First-principles data

Q: What does ωB97M-V/SMD//B3LYP-D4 give for the SiH(NH2)2-H cluster modelling H-rich nitride or polysilazane, with its Si-H bond oxidized by H2O2 in aqueous solution (1 M etchant, +3 explicit H2O, multi-step oxidation) (remark: this method missed its lab check)?
A: The electronic energy change on forming the reactant complex from the isolated reactants is -37.4 kJ mol⁻¹, the electronic energy of the first saddle point (Si–O bond making with 2 H transfers) relative to the separated-reactant asymptote is 10.5 kJ mol⁻¹, the ΔE_elec of the first intermediate (adduct) vs. separated reactants is -14.4 kJ mol⁻¹, the electronic energy of the second saddle point (2 H transferred) relative to the separated-reactant asymptote is -14.3 kJ mol⁻¹, the electronic energy of the second reaction intermediate (adduct) measured from the reactants at infinite separation is -77.4 kJ mol⁻¹ and the ΔE(TS3) from separated reactants, Si–O formation with H transfer is -33.9 kJ mol⁻¹.

Q: What does RPBE//r2SCAN+rVV10 give for the etch step (*Si)2(*SiCl)GeCl + HCl(g) → (*Si)(*SiCl)GeCl2 + *SiH (HCl breaking the Ge-Si back bond) on dimerized Si0.5Ge0.5(100)-(2×1) with all dimer atoms singly capped by chlorine (Ge site, starting coordination 1 Cl (2.16 Å) + 3 Si (2.40, 2.41, 2.46 Å), rupture of the 2.41 Å bond, lateral cell area 1.22 nm²) (remark: r2SCAN+rVV10 missed its lab check on barriers; a lower path may exist; one random arrangement of the alloy)?
A: The intrinsic activation barrier (referenced to the adsorbed reactants) is 2.35 eV, the energy of the transition state with respect to the infinitely separated reactants is 2.42 eV, the backward barrier is 1.40 eV and the overall forward barrier (maximum energy rise between any two states in reaction order) is 2.42 eV.